the gas-phase reaction WOCl4 + H2 → W(O)HCl3 + HCl by r²SCAN-D4//PBE0-D3(BJ) (remark: not checked against measurements) => enthalpy change of the reaction at 298 K 77.4 kJ mol⁻¹
gas-phase reaction MoOF4 + SiH(NH2)3 → MoH(OSi(NH2)3)F4, second reactant: a molecular model of a hydride on nitride; surface modeled: silicon nitride by r²SCAN-D4//ωB97X-D3(BJ) (remark: not checked against measurements; another of the model's groups binds in the highest saddle, which may lie too low) => activation enthalpy at 298 K relative to the separated reactants on the singlet surface 44.4 kJ mol⁻¹
non-crystalline Si$_3$N$_4$ with 4.3 surface NH$_2$ and 4.3 surface NH per square nanometer, reaction [C4H7O2]* + Ru(EtCp)2 → EtCp* + [C4H7O2]Ru(EtCp) (Ru(EtCp)2 = bis(ethylcyclopentadienyl)ruthenium) at a full inhibitor layer of butanoic acid (bound by nPrCOOH + NH2* → C4H7O2* + NH3; 4.3 per nm²), less one molecule per cell,, supercell area of 1.16 nm² by rev-vdW-DF2//r²SCAN+rVV10 (remark: not checked against measurements; from a constrained structure, not a true saddle; its edge-sharing tetrahedra may be unusually reactive; one patch of a glass that a learned potential made; the slab has a lower form) => ΔE‡ relative to the separated reactants 4.61 eV, activation barrier from the adsorbed state 5.30 eV
hydrogenated amorphous SiCN with 39 atomic percent hydrogen (simulated as Si$_{36}$N$_{22}$C$_{28}$H$_{54}$), reaction Si-H + CH3OH → Si-OCH3 + H2 of one molecule with one Si-H bond, reaction at Si having 1 Si–H, 1 Si–N and 2 Si–C bonds, cleaving a representative 1.5 Å bond to H that is coordinated to 1 Si by transition-state theory on r²SCAN+rVV10 (remark: not checked against measurements; the glass is a bond-switching model; may be several orders of magnitude too high; no tunnelling or back reaction) => decadic logarithm of the rate coefficient in s⁻¹ for a molecule in the site neighbouring the bond at 25 °C -21.4, common logarithm of the rate per bond in s⁻¹ at sorption equilibrium with 1 bar of gas at 25 °C -21.4
TiI4* + SiH3* -> TiI3* + SiH3I* on Si-terminated C54-TiSi2 (111) by r²SCAN+rVV10//rev-vdW-DF2 (remark: this method puts whole depositions too far uphill; a pose with a barely broken bond is lower) => reaction energy E$_{rxn}$, non-interacting separate adsorbates -0.03 eV
alpha-quartz GeO2 (space group P3121), vacancy of Ge, charge 0, atom: O with 2 O at 1.42 to 1.48 Å, part of the defect by r²SCAN ΔSCF (remark: such values missed their lab check) => O 1s core-level binding energy shift from the defect-free crystal 3.24 eV, initial-state term of ΔE$_B$(O 1s) (defective minus perfect crystal) 3.15 eV, screening contribution to the O 1s binding-energy shift with respect to the pristine crystal 0.09 eV
α-cristobalite SiO2(101) with 4.9 single silanols per nm², reaction O-H* + SiCl4 → O-SiCl3* + HCl (first ligand exchange), 1.63 nm² cell by ωB97M-V//r²SCAN+rVV10 with a CCSD(T) cluster correction (remark: not checked against measurements) => binding energy before reaction (negative if bound) -0.45 eV, reaction energy ΔE, separated reactants → separated products -0.59 eV, product-complex energy relative to the separated reactants (products adsorbed, not yet desorbed) -0.98 eV, product desorption energy 0.40 eV
NiSi2, B step (close-packed, with a triangular microfacet) on the (111) surface, fluorite structure, unreconstructed, terrace ending in a whole Si-Ni-Si layer, one layer high, from the vicinal (110) surface with terraces 4.4 Å wide, second lowest-energy edge termination in PBEsol at midway chemical potentials, whose least coordinated atom is Ni with 4 neighbours, with 1 fewer Si atom per period than the crystal and its terraces would have by r²SCAN+rVV10 on rescaled PBEsol geometries (remark: rough, as it depends on the slab's thickness; such dipoles came out smaller than the few measured ones) => step dipole moment per repeat unit (positive when it reduces the work function) -0.034 D
SiO$_2$ on biaxially strained Si$_{0.75}$Ge$_{0.25}$(001) (in-plane lattice constant of Si), Si dangling bond (backed by two Si and one Ge, a centre of the Pb family) near the interface, 0.9 Å into the Si0.75Ge0.25 from interface 1, total charge 0, reaction: Si-H + HF → Si-F + H2 by r²SCAN (remark: one path at one site in one model; not checked against measurements) => forward barrier height 1.52 eV
gas-phase dissociation WOCl4(NCMe) → WCl4(NCMe) + O, NCMe: acetonitrile by ωB97M-V//ωB97X-D3(BJ) (remark: not checked against measurements) => BDE at 0 K 5.51 eV
bare NiSi(010), in the setting Pnma, whose b is the shortest axis, Si atom (in Br3Si; bonded to 3 Br, and to Si of the surface) of reacted SiBr4 (split into Br3Si (on Ni and Si) and Br (on Si)), coverage 0.89 per nm² by r²SCAN ΔSCF on r²SCAN+rVV10 geometries (remark: not checked against measurements; the thin slab distorts; the surface is metastable, as it has a lower form; other products may be lower) => Si 2p3/2 BE shift from Si with 4 bonded Br neighbors in SiBr$_4$ vapor (WF of the adsorbate-free surface added) -3.19 eV, initial-state contribution to ΔCEBE(Si 2p3/2) w.r.t. Si bonded to 4 Br in an isolated SiBr$_4$ molecule, with the work function φ of the adsorbate-free slab added -0.87 eV, core-hole relaxation component of the silicon 2p3/2 binding energy shift relative to Si bonded to 4 Br in an isolated SiBr$_4$ molecule, vacuum-aligned by adding the work function of the adsorbate-free slab -2.32 eV
amorphous phase of In-Ga-Zn-O with 1:2:1 cation stoichiometry, Ga atom (bonded to 5 O; 4.00 Å from the defect) at an O vacancy holding one H (charge -1; as H on metal; the missing O was bonded to 3 Ga; nearest metals Ga at 1.4 Å, Zn at 2.0 Å, Ga at 2.3 Å, Zn at 3.0 Å and Ga at 3.2 Å) by r²SCAN (remark: not checked against measurements; a learned potential made the glass; metals trap two of the electrons, and in HSE06 such forms are almost never as stable as charge +1; without the cell's charged background, about 0.2 eV higher per unit of positive charge; with the core hole its sign may differ) => Ga 1s binding energy shift in the initial-state approximation, relative to the Ga mean in the pristine film 0.19 eV, Ga 1s BE shift (initial state only, same atom, defective minus pristine) 0.36 eV
hydroxylated monoclinic HfO$_2$ ($\bar{1}$11) facet with 2.3 terminal OH and 2.3 μ-OH groups per nm², Si atom (in Cl5Si2; bonded to 2 Cl and Si, and to O of the surface) of reacted Si2Cl6 (split into Cl5Si2 (on Hf and O) and Cl (on Hf)), adsorption density 0.76 nm⁻² by r²SCAN ΔSCF on r²SCAN+rVV10 geometries (remark: its lab check passed, but had no case like this; other products may be lower) => Si 2p3/2 core-level binding energy (CLBE, from the surface's pre-adsorption vacuum level, aligned to one measured peak) 107.12 eV
gaseous TiF2, name: titanium difluoride by ωB97M-V//ωB97X-D3(BJ) => Ti 4s character of the orbital vacated on vertical ionization 47 %, Ti 3d character of the orbital vacated on vertical ionization 45 %, contribution from outside the free atoms' occupied shells to the orbital emptied by vertical ionisation 4 %, rms radius of the hole orbital for vertical ionization 1.5 Å
the Pd adatom on Pd/Si-terminated Fe2P-type Pd2Si(10-10), ideal cut, lowest-energy termination by RPBE (remark: not checked against measurements; the crystal distorts easily, so it may depend on the cell) => effective formation energy at 300 °C relative to the stoichiometric bulk crystal 0.15 eV
Al(CH$_3$)F$_2$/Rh(211) by detailed balance with unit sticking on r²SCAN+rVV10//rev-vdW-DF2 (remark: the same calculation in rev-vdW-DF2 missed its lab check on binding energies; some starts fell apart, so it may be short-lived; the slab's lower magnetic state isn't used) => log₁₀ of the desorption rate coefficient in s⁻¹ at 200 °C -6.9, log₁₀ of the desorption rate coefficient in s⁻¹ at 300 °C -2.8, log₁₀ of the desorption rate coefficient in s⁻¹ at 400 °C 0.0